First-principles data

Compound  Symmetry  System  Functional  Remark  Result  experiment
Ba₃Be₃AsP₂H₃  R3  -  HSE  -  calculated E_gap 2.1 eV  -
alpha-B  -  at p = 5 GPa  PET-OMAD-S (machine-learned potential)  -  elastic tensor component C44 220.5 GPa; VRH Poisson's ratio 0.113; polycrystalline longitudinal sound velocity 13.97 km s⁻¹; polycrystalline shear wave velocity 9.224 km s⁻¹; θD from elastic constants 1572 K  B (phase not stated) at ambient pressure: Poisson's ratio = 0.21 (fiber), longitudinal speed of sound = 14.2 km/s (ceramic, ultrasonic velocity), transverse speed of sound = 9 km/s, Debye temperature = 1220 K
GdAgO  P4/nmm  -  HISS  -  elastic tensor component C13 35.37 GPa; elastic tensor component C33 94.27 GPa; elastic tensor component C44 13.69 GPa; largest atomic spin magnetic moment 6.930 Bohr magnetons; VRH Poisson's ratio 0.307; polycrystalline longitudinal sound velocity 3.638 km s⁻¹  -
Hg₂Br₃I  Cm  at p = 0.5 GPa  BEEF-vdW  without LO-TO splitting  top zone-centre optical mode 229 cm⁻¹  -
Ag₂BiGaS₄  I4̄  -  r²SCAN  -  hole eff. mass (directional harmonic avg.) 0.738 m₀  -
Rh3In4  R-3m  -  HISS  -  calculated E_gap 0.0 eV  -
Na₂PdO₃  C2/m  -  SevenNet-0 (machine-learned potential)  without LO-TO splitting  top zone-centre optical mode 488 cm⁻¹  -
Au₂ZrP₂  P3̄m1  -  r²SCAN  -  formation energy from the elements -0.5 eV per atom  -
Zr₂TiCu  P4₂/mmc  -  r²SCAN  -  crystallographic density Dx 6.580 g/cm^3; average distance from each atom to its closest neighbor 2.686 Å; lattice constant a 5.320 Å; length of lattice vector c 5.241 Å; mean bond length between the Cu site and its 12 nearest neighbours 2.959 Å  -
W6IrNi  Pm-3  -  rev-vdW-DF2  -  volume 15 Å³/atom  -
Ba₂LaNbO₆  I4/m  uniaxial [100] strain of -0.8%  PET-OMAD-S (machine-learned potential)  -  ΔE vs. the undeformed cell 0.274 meV/atom; axial stress under uniaxial loading (tensile positive) -0.678 GPa  -
Sc₂Y  I4/mmm  -  GGA-PBEsol  -  e-ph resistivity at 300 K (I ∥ ab) 44.35 μΩ cm; c-axis ρe-ph at 300 K 71.87 μΩ cm; electron-phonon coupling constant λ 0.556; electron mean free path λ (300 K) 2.290 nm  -
In₃GaP₃Bi  Pmm2  -  r²SCAN  -  crystallographic density Dx 5.537 g/cm^3; average distance from each atom to its closest neighbor 2.528 Å; lattice constant a 4.217 Å; b-axis lattice constant 8.523 Å; length of lattice vector c 5.976 Å; mean bond length between the Bi site and its 4 nearest neighbours 2.826 Å  -
NiZnAs  P4/nmm  -  GAM  -  volume 15 Å³/atom  -
Si₃Ge₁₁  R3m  -  r²SCAN  -  volume 22 Å³/atom  -
MgCdHgTe₃  Cm  -  r²SCAN  -  lattice constant a 15.30 Å; b-axis lattice constant 4.633 Å; length of lattice vector c 6.513 Å; crystallographic density Dx 5.724 g/cm^3; average distance from each atom to its closest neighbor 2.810 Å; lattice angle β of the conventional cell 115.2 °  -
EuMn₂P₂  P3̄m1  -  r²SCAN  -  magnetic moment 2.6 μ_B/atom  -
In₂GaAl₂N₅  I4̄m2  -  SevenNet-l3i5 (machine-learned potential)  -  elastic tensor component C44 103.9 GPa; VRH Poisson's ratio 0.292; theoretical Vickers hardness (Hv, empirical model) 11.37 GPa; polycrystalline longitudinal sound velocity 6.856 km s⁻¹; polycrystalline shear wave velocity 3.713 km s⁻¹; θD from elastic constants 526.4 K  -
Cu3Ni  Pm-3m  -  rMS-RPBEl  -  volume 11 Å³/atom  -
LaHfNi₂Ge₂  P3̄m1  -  MACE-MPA-0 (machine-learned potential)  -  K0 109 GPa  -
TaPt  Cmcm  under biaxial strain of -3% in the (010) plane  r²SCAN  -  lowest optical-branch frequency at the BZ center (negative for an imaginary mode) 89.07 cm⁻¹  -
Fe₅SiAs  P4/mmm  -  GGA-PBEsol  -  formation energy from the elements -0.1 eV per atom  -
Sc₂BiGaO  P4/mmm  -  MS2  doubtful: it includes the strain energy of another functional's geometry  mixing energy relative to Sc₃GaO and Bi₃GaO in the Pm3̄m structure 4.917 meV/atom  -
SiF₄  I4̄3m  -  rev-vdW-DF2  -  lowest optical-branch frequency at the BZ center (negative for an imaginary mode) 106.1 cm⁻¹  -